{"compound": "interstitial H near the interface of amorphous Al2O3 on ZnO(11-20)", "system": "4.2 Å into the amorphous Al2O3 from interface 2, bonded to 1 O at charge +1, bonded to 1 Al at charge -1", "method": "HSE", "remark": "one site in one model; one charge is only metastable; includes a wider rearrangement of the stack; not converged with the cell's size; this method missed its lab check", "transition level above valence band of ZnO (+1/-1) [eV]": 3.77, "transition level below conduction band of ZnO (+1/-1) [eV]": -1.25, "transition level above valence band of amorphous Al2O3 (+1/-1) [eV]": 4.10, "transition level below conduction band of amorphous Al2O3 (+1/-1) [eV]": 1.34}